Calculated properties

We ran HSE06+D3(BJ) on NbMoSe4 (space group R3m) (1 + 1 superlattice) (remark: doubtful: it includes the strain energy of another functional's geometry) and found that its enthalpy of formation is -0.8 eV atom⁻¹. We ran PET-MAD-S 1.6 (machine-learned potential) on Ba2AgAuIn (space group Pmmn, no. 59) (superlattice with a 2 + 2 repeat) and found that its enthalpy of formation is -0.6 eV atom⁻¹. We ran MACE-MPA-0 (machine-learned potential) on Pt2Pd2Fe3Co3 (space group Pmm2, no. 25) (superlattice with a 1 + 1 repeat) and found that its average volume per atom is 13 Å3/atom. We ran DFT (r2SCAN) on CoNiAlSi2 (space group P2/c, no. 13) (superlattice with a 2 + 2 repeat) and found that its DOS near EF (about ±0.4 eV) is 0.207 states/eV per atom.